DFT results

compound, case, theory, remark, d_O–C of the adsorbed species [Å]
CO₂ adsorbed on Si-terminated Mo₃Si(110) precovered with 17.0 O per nm², 1.35 nm² cell, rev-vdW-DF2, the surface itself rearranges; the layer rearranges into a lower form than its reference; an adsorbed state may be short-lived; the layer has a lower arrangement that the search missed; the search may have missed a lower arrangement of the layer; may include a further rebuilding of the surface, 1.17